DFT-HSE06 predicts that Zn-substituted wurtzite BeO (25% cation-site substitution) (stress-free, Be36Zn12O48 SQS supercell, one configuration) (remark: not checked against measurements) has a lattice parameter a of 2.829 Å and a unit-cell dimension along the c axis of 4.572 Å.
r2SCAN on PBEsol geometries gives randomly distributed substitutional Ga on Rh sites in rhodium metal (Rh) in Fm-3m, no. 225 (12.0 for every 100 atomic sites of the perfect crystal) a rough proportion of the projected density of states (PDOS) at the Fermi energy due to rhodium of 99 % and a rough proportion of the projected density of states (PDOS) at the Fermi energy due to gallium of 1 %.
harmonic transition-state theory on RPBE//rev-vdW-DF2 gives the reaction CuO(iPr-amd)* → CuO* + iPr-amd* on Cu(111) (iPr-amd: N,N'-diisopropylacetamidinate) (remark: the saddle has no imaginary mode on a rigid slab) a log10(k_f/s⁻¹) at 200 °C of 1.0, a log10(k_f/s⁻¹) at 300 °C of 3.0, a log10(k_f/s⁻¹) at 400 °C of 4.5 and a log10 of the reverse reaction rate per site in s⁻¹ at unit coverages and 300 °C of 9.3.
PBEsol (partly with r2SCAN force constants) + T-matrix predicts that bromine replacing oxygen (Br_O) in periclase (magnesia) (q = +1) (remark: not checked against measurements; the defect's scattering is probably a little low; a charged defect's resonance can depend on the cell's size) has a minimum resonant phonon-scattering frequency, sharp or broad, from the phase shifts δ(ω) of 5.0 THz.
PBEsol ΔSCF on HSE06 geometries gives an In atom (bonded to 4 O at 2.07 to 2.25 Å; 2.3 Å from the defect's centre; 5.9 Å into the amorphous InGaZnO4 from the other interface) at an O vacancy (charge +2; 6.4 Å into the amorphous InGaZnO4 from the interface) in a stack of a-Al2O3 on a-InGaZnO4 (remark: atoms' shifts narrowly missed their lab check; one small model of the interface; includes a wider rearrangement of the stack; atoms move off their sites; the defect has rebonded away from its first site) a defect-induced shift in the In 3d binding energy of the same atom of 0.75 eV, an initial-state part of the defect-induced In 3d BE shift (same atom, with vs. without the defect) of 0.82 eV and a final-state component of the In 3d CLS vs. the same atom in the defect-free cell of -0.07 eV.
harmonic transition-state theory on rev-vdW-DF2 predicts that the surface reaction SiCl4_ad → SiCl3_ad + Cl_ad on Si-terminated WSi2(112) (tetragonal phase) in the presence of 7.2 coadsorbed N per nm² (A = 1.24 nm²) (remark: this method missed its lab check on clean surfaces' barriers; the barrier may be too high, as the path starts above the reactants' lowest state; the saddle has no imaginary mode on a rigid slab; the surface itself rearranges; the layer rearranges into a higher form than its reference, and a lower one may exist) has a log10 of the reactive sticking coefficient at 300 °C, neglecting site blocking by the layer of -10.9.
PBEsol ΔSCF on r2SCAN+rVV10 geometries gives a C atom (bonded to 3 H and C) of intact adsorbed EtCOOH on pristine monoclinic ZrO2(-111) (adsorbate coverage of 0.75 per nm²) (remark: not checked against measurements; at best metastable, as a reacted form is lower; a bond of the surface opens) a core-level C 1s binding-energy shift relative to C bonded to 3 H and C in gaseous EtCOOH of -1.19 eV.
r2SCAN+rVV10//rev-vdW-DF2 predicts that CH2C(C)CH2 adsorbed on Al/Cu-terminated η2-CuAl (001) (b < c < a axis convention) (remark: the same calculation in rev-vdW-DF2 missed its lab check) has a formation energy (reference species: CH4(g), H2(g)) of 4.80 eV.